Task: estimate the PBEsol result for Sb incorporated on the Ni sublattice (Sb_{Ni}) (site 1 of 2) in Ni3V2O8 [#64] (1 out of 6).
Answer: net spin moment of the cell 7.001 μB and largest spin moment on one atom 1.308 μB

Q: What does PBEsol give for V2MnSn2Si4 [#5]?
A: The formation energy is -0.1 eV/atom.

Task: estimate the SevenNet-l3i5 (machine-learned potential) result for Ca substituting for La in BaLa2ZnS5 [I4/mcm] (1 in 8).
Answer: substitution energy 1.2 eV

Q: What does HSE06 give for a neutral Sr vacancy in SrPb3Te4 [Cmmm] (32-atom cell, from the pure elements) (remark: doubtful: it includes the strain energy of another functional's geometry)?
A: The formation energy is 5.8 eV.

Task: estimate the HSE06 result for the (110) surface of CdSn3Se4 [#123] (thickness t = 5.9 Å).
Answer: electron affinity 3.5 eV

Q: What does r2SCAN give for Ni incorporated on the In sublattice (Ni_{In}) in cubic InN (1 out of 16)?
A: The lattice constant a is 4.964 Å, the mean distance from the doped site to its 4 nearest neighbours is 1.970 Å and the change in volume per atom is -2.105 %.

Task: estimate the r2SCAN result for a neutral Ti vacancy (V_{Ti}) (next to 9 Ti and 5 Zn) in Ti3RhZn2 [#99] (24-atom supercell, referenced to the pure elements).
Answer: formation energy 2.9 eV

Q: What does r2SCAN give for the (100) surface of CaPd4Bi2 [#136] (thickness t = 12.0 Å)?
A: The surface energy is 0.8 J/m2.

Task: estimate the MS-PBEl result for the (110) surface of CaPdBi [F-43m] (7.1 Å film).
Answer: work function 3.5 eV

Task: estimate the SG4 result for the (110) surface of Zr4TiZn [#123] (thickness t = 4.4 Å).
Answer: density of states within about 0.2 eV of the Fermi level 1.329 states/eV per atom

Q: What does HSE06 give for neutral Ge on the P site (Ge_{P}) in IrGeP [#31] (24-atom supercell, referenced to the pure elements) (remark: doubtful: it includes the strain energy of another functional's geometry)?
A: The formation energy is 1.3 eV.

Task: estimate the HISS result for Sc substituting for Hf (next to 6 Au and 4 Rh) in Hf2RhAu3 [P4mm] (1 in 8).
Answer: density of states within about 0.4 eV of the Fermi level 0.299 states/eV per atom

Task: estimate the HSE06 result for the neutral Al self-interstitial (Al_{i}) in Al4NPAs2 [#25] (32-atom supercell, referenced to the pure elements) (remark: doubtful: it includes the strain energy of another functional's geometry).
Answer: formation energy 1.8 eV

Q: What does r2SCAN give for neutral interstitial O (O_{i}) in YFe4Ni8 [#12] (26-atom supercell)?
A: The density of states within about 0.4 eV of the Fermi level is 0.706 states/eV per atom, the spin polarisation near the Fermi level is -57.30 %, the net spin moment of the cell is 33.11 μB and the largest spin moment on one atom is 2.936 μB.

Q: What does r2SCAN give for the (010) surface of Sc3AsSe2 [#12] (thickness t = 5.7 Å)?
A: The surface energy is 1.3 J/m2.

Q: What does PBEsol give for a (010) film of Ru2CuAl3 (approximately 12 Å thick, {110} in cubic notation, with tungsten replacing the outermost ruthenium)?
A: The mean distance to the nearest neighbour is 2.556 Å, the height between the outermost atoms is 11.56 Å and the distance from a replaced site to the nearest atom of the rest of the film is 2.599 Å.

Q: What does rev-vdW-DF2 give for Zn2HgSe3 [#1] (remark: doubtful: the cell and its end members may not have kept one structure)?
A: The energy of mixing from HgSe and ZnSe in the P3221 structure is 25.59 meV/atom.

Task: estimate the PBEsol result for Ga incorporated on the Ge sublattice (Ga_{Ge}) (site 1 of 2) in SrLaRu2Ge2 [#99] (1 out of 8).
Answer: density of states within about 0.4 eV of the Fermi level 0.647 states/eV per atom

Task: estimate the PBEsol result for the (010) surface of CuFe2S3 [#62] (thickness t = 14.4 Å) (remark: doubtful: this method may have relaxed the cell to another structure than the given one).
Answer: density of states within about 0.2 eV of the Fermi level 0.724 states/eV per atom

Q: What does SG4 give for diamond cubic Sn?
A: The density of states within about 0.4 eV of the Fermi level is 0.092 states/eV per atom.

Task: estimate the MS1 result for Si incorporated on the As sublattice (Si_{As}) (site 2 of 5) in Ga3Al3PAs5 [#1] (1 out of 10) (remark: doubtful: it includes the strain energy of another functional's geometry).
Answer: substitution energy 2.2 eV

Q: What does optB86b-vdW+SOC give for the (11-20) surface of CeAl2Ge2 [P-3m1] (6.4 Å film)?
A: The work function is 3.8 eV.

Q: What does r2SCAN-L give for Se incorporated on the Al sublattice (Se_{Al}) in delafossite CuAlO2 [#166] (1 out of 7)?
A: The net spin moment of the cell is 0.999 μB and the largest spin moment on one atom is 0.390 μB.

Task: estimate the r2SCAN result for a (100) film of PdNiP (ca. 14 Å thick, in the ordered crystal's own setting).
Answer: work function 5.1 eV

Q: What does LDA give for HfTi3V2Si4Ge2 [#25]?
A: The density of states within about 0.4 eV of the Fermi level is 0.694 states/eV per atom.

Task: estimate the HSE06 result for a neutral O vacancy (site 1 of 3) in Sr2MnGe2O7 [P-421m] (48-atom cell, from the pure elements).
Answer: formation energy 3.6 eV

Q: What does r2SCAN give for Cl substituting for N in rock-salt GaN [Fm-3m] (1 in 27)?
A: The substitution energy is 3.3 eV.

Q: What does PBEsol give for LaPSe [#62] (remark: without LO-TO splitting)?
A: The highest zone-center phonon frequency is 351 cm-1.

Task: estimate the r2SCAN result for Sb incorporated on the Pt sublattice (Sb_{Pt}) in CsHPtF6 [#5] (1 out of 4) (remark: doubtful).
Answer: lattice constant b 8.638 Å, lattice constant c 4.931 Å and change in volume per atom 2.666 %

Q: What does PBEsol give for LiFeO2 [Cmcm] (remark: doubtful)?
A: The spin polarisation near the Fermi level is 14.04 % and the largest spin moment on one atom is 3.630 μB.
Measurements on LiFeO2 (tetragonal, I41/amd) find an ordered moment of 4.5 μB (for Fe, 77 K).

Task: estimate the PET-OMat-S+D3(BJ) (machine-learned potential) result for Zn incorporated on the Al sublattice (Zn_{Al}) (next to 2 As and 2 P) in Al3PAs2 [#119] (1 out of 15).
Answer: substitution energy 1.0 eV

Task: estimate the PBEsol result for the (110) surface of Sr3CaZn2 [#123] (thickness t = 10.9 Å).
Answer: computed band gap 0.0 eV